| Crystal | Space group | Functional | C44 [GPa] | ν_VRH | Polycrystalline longitudinal elastic wave velocity vl [km s⁻¹] | Transverse sound velocity vt of the polycrystalline aggregate [km s⁻¹] | θD^el [K] |
|---|---|---|---|---|---|---|---|
| Ni9Cd3CN2 | P-3m1 | SevenNet-0 (machine-learned potential) | 54.74 | 0.388 | 5.377 | 2.303 | 344.5 |
| AsAu₅Ti | P4/mmm, #123 | PET-OMat-S (machine-learned potential) | 24.03 | 0.410 | 3.122 | 1.218 | 153.8 |